Simulation summary

P occupying a lattice site of Si with additional H near the interface between a film of Si2N2O and its Si(001) substrate, depth in Si = 3.5 Å, relative to interface 1 | HSE06 hybrid DFT (remark: one site in one model; includes a wider rearrangement of the stack; an unsure charge correction; not checked against measurements) | binding energy (positive if bound) relative to interstitial H 8.4 Å into the Si (Fermi level at the VBM of Si) 2.17 eV | binding energy (positive if bound) relative to interstitial H 8.4 Å into the Si (Fermi level at mid-gap of Si) 2.17 eV | binding energy (positive if bound) relative to interstitial H 8.4 Å into the Si (Fermi level at the CBM of Si) 2.01 eV